Calculated properties

| Formula | Symmetry | Case | Method | Remark | Result |
|---|---|---|---|---|---|
| homoepitaxial Ag adatom at a close-packed step on Ag(100) | - | - | transition-state theory on RPBE with r2SCAN+rVV10's prefactor | the same calculation in r2SCAN+rVV10 missed its lab check on barriers | terrace hopping rate per path at 25 °C 1.4e+06 s⁻¹; terrace hopping rate per path at 100 °C 2.5e+07 s⁻¹; terrace hopping rate per path at 250 °C 6.7e+08 s⁻¹; terrace hopping rate per path at 400 °C 4.2e+09 s⁻¹ |
| ZnS | P63mc | I1 stacking fault on (0001) | r2SCAN meta-GGA | not checked against measurements | planar fault energy -6.9 mJ/m²; unrelaxed fault energy -6.7 mJ/m² |
| SiCl2(CH3)2(ads) → SiCl(CH3)2(ads) + Cl(ads) on the W(110) surface | - | - | harmonic transition-state theory on RPBE//rev-vdW-DF2 | the reactant is unbound in this method, so this means little | log10 of the forward rate constant in s⁻¹ at 200 °C 5.6; log10 of the forward rate constant in s⁻¹ at 300 °C 6.8; log10 of the forward rate constant in s⁻¹ at 400 °C 7.6 |
| one Y atom on free-standing monolayer h-BN with a four-atom hole (one N and its three neighbours) whose 6 rim atoms are replaced by O | - | - | rev-vdW-DF2 on r2SCAN+rVV10 geometries | not checked against measurements; leaving the opening costs more | energy barrier for passing through the monolayer from the landing site 0.29 eV |
| amorphous indium-gallium oxide (1:1 In:Ga) | - | O atom (bonded to 2 In and 1 Ga; 3.80 Å from the defect) at an O vacancy (charge +2; the missing O was bonded to 3 In and 1 Ga; nearest metals In at 2.2 Å, Ga at 2.3 Å, In at 2.5 Å, In at 2.6 Å and Ga at 3.8 Å) | r2SCAN meta-GGA | not checked against measurements; a learned potential made the glass; without the cell's charged background, about 0.2 eV higher per unit of positive charge; with the core hole its sign may differ | O 1s XPS binding energy shift (initial-state approximation) referenced to the mean of all O sites in the defect-free film -0.44 eV; ΔE_B(O 1s, initial state) with respect to the same site in the defect-free cell 0.14 eV |
| otherwise clean Si(001)-(2×1) with a Ge top layer | - | reaction SiHCl2* → SiHCl* + Cl* (decomposition of an adsorbed fragment; the group's Cl moves to a surface Ge atom that is three or more bonds from its site, and its Si atom bonds to a surface Ge atom that is two bonds from its site) at the two atoms of one dimer (Ge-SiHCl2 and Ge-H), cell cross-section 2.36 nm² parallel to the surface | transition-state theory on r2SCAN+rVV10 | this method missed its lab check on barriers; a state with two lone dangling bonds may have a lower, spin-polarized form | log10 of k in 1/s for the activated step at a temperature of 400 °C 5.9; log10 of k in 1/s for the activated step at a temperature of 600 °C 7.4; log10 of k in 1/s for the activated step at a temperature of 800 °C 8.3; log10 of k in 1/s for the activated step at a temperature of 1000 °C 9.0 |
| α-quartz SiO2 | P3_221 | P_O defect, global-minimum configuration found for each charge state | r2SCAN meta-GGA | the supercell may bias an open shell's anisotropy; not checked against measurements | slope of the defect formation energy versus biaxial strain in the (001) plane (tensile positive) for charge state 0 -110 meV/%; dE_f/dε for uniaxial stress ∥ [100] (ε > 0 in tension, q = 0, min. over orientations) -84 meV/%; dE_f/dε for uniaxial stress ∥ [100] (ε > 0 in tension, q = 0, max. over orientations) -26 meV/% |
| the gas-phase dissociation MgF(NH2)⁺ → MgF + NH2⁺ | - | - | ωB97M-V//ωB97X-D3(BJ) | not checked against measurements | energy of dissociation at 0 K 5.70 eV |
| w-AlN | - | Ge_N defect, M_tot = 1 μ_B at q = 0, M_tot = 0 μ_B at q = -1 | HSE06 hybrid DFT | such barriers missed their lab check, and real ones can be far lower | height of the crossing point above the initial-state minimum in the configuration coordinate diagram, electron capture at q = 0 1.34 eV; Marcus barrier for conduction-band electron capture by the 0 charge state 1.33 eV; nonradiative hole capture barrier in the Marcus approximation, charge state -1 before capture 1.79 eV |
| hydroxylated monoclinic ZrO2(-111), with 4.5 bridging OH per nm² | - | N atom (in C2H7NOZr; bonded to 2 C and Zr, and to Zr of the surface) of the adsorbed product of the step (O)2Zr(NMe2)2* + H2O → (O)2Zr(NMe2)(OH)* + HNMe2 (earlier: Zr(NMe2)4 binds at O-H and loses NMe2 as HNMe2, then the grafted group loses NMe2 as HNMe2 to another O-H), coverage 0.75 per nm² | HSE06 ΔSCF on r2SCAN+rVV10 geometries | not checked against measurements; the product may have lower forms | N 1s binding energy shift with respect to N bound to 2 C and one Zr in gas-phase TDMAZr -0.63 eV |
| SiO2 on the {0001} faces of 4H-SiC | - | added F atom (bonded to 1 C at 1.33 Å; 1.7 Å into the amorphous SiO2 from the interface at the Si face (0001) of 4H-SiC) at a C dangling bond (backed by three Si, a C adatom over a second-layer C) with added F (charge 0; 1.1 Å into the amorphous SiO2 from the interface at the Si face (0001) of 4H-SiC) in a stack | r2SCAN ΔSCF on HSE06 geometries | atoms' shifts narrowly missed their lab check; one small model of the interface | F 1s binding energy relative to the 4H-SiC valence band maximum, calibrated to one measured line 684.54 eV |
| the sublimation 1/2 Zn2(S2CNEt2)4(s) → ZnC10H20N2S4(g) | - | molecular crystal, space group P21/c, 2 formula units per primitive cell | rev-vdW-DF2 | this method missed its lab check on differences between like compounds | ZPE correction to the sublimation energy -3.6 kJ/mol |
| amorphous In-Ga-Zn oxide (In:Ga:Zn = 1:2:1) | - | O atom (neighbours Zn at 1.98 Å (which has 5 O), Ga at 2.01 Å (5 O), In at 2.18 Å (5 O), In at 2.25 Å (5 O); 2.79 Å from the defect) at an O vacancy (charge +2; the missing O was bonded to 3 In; nearest metals In at 2.3 Å, In at 2.5 Å, In at 2.7 Å, Ga at 3.3 Å and Ga at 3.9 Å) | r2SCAN with a full core hole | such values missed their lab check; a learned potential made the glass | O K-edge XAS onset shift vs. the same atom in the defect-free structure -0.53 eV; O K-edge XAS spectral centroid relative to that of the same atom in the absence of the defect -0.18 eV |
| OH/H-terminated Si(100)-(2×1) (one of each per dimer, all OH on the same side of the dimer row) | - | reaction Si-H* + aniline → Si-NHPh* + H2, 1.18 nm² surface unit cell, gas-phase pressure of 10 Pa | transition-state theory on ωB97M-V//r2SCAN+rVV10 | r2SCAN+rVV10 missed its lab check on sticking probabilities; with estimated vibrations | log10 of the net turnover frequency in s⁻¹ at 150 °C, neglecting competing reactions -13.7; log10 of the net turnover frequency in s⁻¹ at 250 °C, neglecting competing reactions -11.3; log10 of the net turnover frequency in s⁻¹ at 350 °C, neglecting competing reactions -9.6; log10 of the net turnover frequency in s⁻¹ at 450 °C, neglecting competing reactions -8.3 |
| a-InGaZnO4 model prepared by cooling at 270 K/ps | - | O atom (bonded to 2 In and 1 Zn; 3.18 Å from the defect) at an O vacancy (charge 0; the missing O was bonded to 1 In and 2 Zn; nearest metals Zn at 1.4 Å, In at 1.7 Å, Zn at 1.8 Å, In at 3.2 Å and Zn at 3.5 Å) | LAK on r2SCAN geometries | such values missed their lab check; a learned potential made the glass; the structure isn't a minimum in HSE06 | ¹⁷O quadrupole coupling constant (C_Q) 4.47 MHz |
| the reactant complex of the gas-phase reaction Zr(N(CH3)2)4 + cyclo[NHSiH2NHSiH2] → Zr(NHSiH2NHSiH2N(CH3)2)(N(CH3)2)3 | - | singlet; second reactant: a molecular model of a silazane ring of two Si; surface modeled: silicon nitride | PBE0-D3(BJ)//ωB97X-D3(BJ) | not checked against measurements; a structure keeps a stray imaginary mode | enthalpy relative to the separated reactants at 298 K -68.9 kJ/mol |
| the gas-phase dissociative electron attachment e⁻ + InF3(thf) → InF3⁻ + THF | - | thf: tetrahydrofuran | r2SCAN-D4//ωB97X-D3(BJ) | not checked against measurements | thermochemical threshold at 0 K -1.23 eV |
| bare TiN(100) | - | reaction H2 → H* + H* (dissociative adsorption), 1.16 nm² cell | transition-state theory on rev-vdW-DF2//r2SCAN+rVV10 | r2SCAN+rVV10 missed its lab check on barriers | log10 of the reaction rate per free site in s⁻¹ from the gas at 1 Torr and 100 °C -6.9; log10 of the reaction rate per free site in s⁻¹ from the gas at 1 Torr and 200 °C -4.7; log10 of the reaction rate per free site in s⁻¹ from the gas at 1 Torr and 300 °C -3.2; log10 of the reaction rate per free site in s⁻¹ from the gas at 1 Torr and 400 °C -2.2 |
| gas-phase dissociative ionization e⁻ + Mo(NtBu)H → MoH + NtBu⁺ (rearranged) + 2 e⁻ | - | - | PBE0-D3(BJ)//ωB97X-D3(BJ) | not checked against measurements | thermochemical threshold at 0 K 9.81 eV |
| amorphous indium-gallium oxide (1:5 In:Ga) | - | O atom (bonded to 1 In and 2 Ga; 3.52 Å from the defect) at an O vacancy holding one H (charge -1; as H on metal; the missing O was bonded to 3 Ga; nearest metals Ga at 1.9 Å, Ga at 2.0 Å, Ga at 2.6 Å, Ga at 3.2 Å and Ga at 3.4 Å) | LAK on r2SCAN geometries | such values missed their lab check; a learned potential made the glass; metals trap two of the electrons, and in HSE06 such forms are almost never as stable as charge +1; the sign means little, as η is near 1 | ¹⁷O quadrupole coupling constant (C_Q) -4.27 MHz |
| Ni5Al3 | Cmmm | Ni_i defect, in the setting with a < b | DFT (PBEsol) | the same calculation in r2SCAN missed its lab check on diffusion in compounds | E_a of diffusion along [001], formation energy included, stoichiometric material at 300 °C 4.14 eV |
| gas-phase reaction InCl2Br → InClBr + Cl | - | - | a collision-limit estimate on ωB97M(2)//PBE0-D3(BJ) | not checked against measurements | upper bound on log10(k∞/s⁻¹) at 200 °C -22.5; upper bound on log10(k∞/s⁻¹) at 300 °C -15.5; upper bound on log10(k∞/s⁻¹) at 400 °C -10.7 |
| gas-phase reaction Si(CH3)3(OCH3) + Si(O)(OSiH3)3 → Si(CH3)3(OCH2) + Si(OH)(OSiH3)3 | - | second reactant: a molecular model of a non-bridging oxygen, which is an Si-O radical; surface modeled: silica | ωB97X-D3(BJ) | - | length of the newly formed O–H bond in the second product 0.96 Å; BO_Mayer(O–H) of the new bond in product 2 0.93; Hirshfeld partial charge on O at the reaction center of the second product -0.31 e |
| CHCHCHCHCHCHCCH(ads) → CHCHCHCHCHCHCC(ads) + H(ads) on the Cu(111) surface | - | - | RPBE//rev-vdW-DF2 | not checked against measurements | reaction energy with each species adsorbed separately 0.38 eV |
| gaseous GaCl2(SMe) | - | name: dichloro(methanethiolato)gallium | ωB97M-V//ωB97X-D3(BJ) | - | Ga 4s character of the excess-electron orbital in the relaxed anion 32 %; Ga 4p character of the excess-electron orbital in the relaxed anion 23 %; Cl 3p character of the excess-electron orbital in the relaxed anion 19 %; S 3p character of the excess-electron orbital in the relaxed anion 18 %; proportion of the additional electron's orbital in the relaxed negative ion not described by the free atoms' occupied shells 8 %; root-mean-square (RMS) radius of the orbital occupied by the extra electron in the geometry-optimized anion 2.2 Å |
| gaseous CoI(CO)2 | - | name: dicarbonyliodocobalt | B2GP-PLYP-D3(BJ)//ωB97X-D3(BJ) | not checked against measurements; lacks the spin-orbit correction | VIE 8.71 eV |
| gaseous SeHBr | - | name: bromohydridoselenium | ωB97X-D3(BJ) | - | zero-point energy 0.223 eV |
| the gas-phase dissociation nOctSH → CH3CH2CH2CH2CH2CH2CH2CHSH + H | - | parent molecule: 1-octanethiol | CCSD(T)//ωB97X-D3(BJ) | not checked against measurements | D_0 3.97 eV |
| p-OSG (SiCOH) with 2 CH3 per 3 Si (cell composition Si27C18O45H54) | - | reaction Si-CH3 + H2O → Si-OH + CH4 of one molecule with one Si-CH3 bond, single typical site: bond length 1.84 Å, Si under attack with 3 O and 1 C neighbors, departing C with 3 H and 1 Si neighbors and angles to the bond of 111°, 111° and 111° | r2SCAN on r2SCAN+rVV10 geometries | barely checked against measurements; the glass is a bond-switching model; probably about 0.2 eV too low, to judge by coupled cluster on molecules | energy of the activated complex relative to the free gas and the bare glass 1.98 eV; barrier to reaction from the molecule's energetically most favourable state beside the bond 2.30 eV |
| Li2AgPb | F-43m | geometry optimized at the r²SCAN level | HSE06 + Boltzmann transport with a constant mean free path | not checked against measurements | [ρ(B) − ρ(0)]/ρ(0) (orbital, B ⊥ J, mean of three axes, Bλ = 100 T nm) 0.77 %; [ρ(B) − ρ(0)]/ρ(0) (orbital, B ⊥ J, mean of three axes, Bλ = 1000 T nm) 24 %; longitudinal orbital magnetoresistance Δρ/ρ at Bℓ = 100 T nm, averaged over three axes 0.83 %; longitudinal orbital magnetoresistance Δρ/ρ at Bℓ = 1000 T nm, averaged over three axes 19 % |
| substrate-free HfO2 film with a thickness of 6 cation layers, cut parallel to the (101) plane of the polar Pca21 crystal | - | bare slab, polar direction along c | r2SCAN+rVV10 | not checked against measurements; it may have no barrier to the lower form; only metastable; the k-mesh can miss a band edge | ionization energy I at the face with positive polarization charge 4.45 eV; ionization energy (IE) at the face with negative polarization charge 6.53 eV; electron affinity of the positive polar surface 1.61 eV; EA (negative polar face) 3.70 eV; calculated band gap E_g (counting any surface states) 2.83 eV |
| a shorted capacitor of wurtzite AlN (0001) between Al(111) electrodes | - | 6 cation planes thick, fcc Al strained to fit the film, abrupt single-domain model | r2SCAN+rVV10 | not checked against measurements; the film is so thin that its interfaces distort its middle; an electrode reconstructed | out-of-plane electric field E_film (negative if opposed to the polarization P) 0.8 MV/cm |